DFT results

Compound & Symmetry & System & Functional & Result \\
\hline
Ge2LaO8Ta & I-4m2, No. 119 & - & PET-OMat-S (machine-learned potential) & elastic stiffness coefficient c44 50.83 GPa; Poisson's ratio from the Hill-averaged bulk and shear moduli 0.337; longitudinal acoustic velocity (polycrystalline average) 6.304 km/s; polycrystalline shear wave velocity 3.125 km/s; θ_D^el 444.3 K \\
CdN2Si & I-42d, No. 122 & - & HISS+SOC & computed minimum direct band gap 4.373 eV \\
Cu2ZnSnS4 (CZTS) & I-4, No. 82 & +2.4% biaxial strain in the (001) plane & DFT-r2SCAN & strain energy 5.908 meV per atom; ⟨σ_∥⟩ (tension positive) 1.948 GPa \\
AgNRuSr2 & P4/mmm, No. 123 & - & PBEsol+DMFT & max. long-lived d moment (PM state) 0.098 μ_B; max. instantaneous d moment 1.467 μ_B; quasiparticle mass renormalization 1.118 \\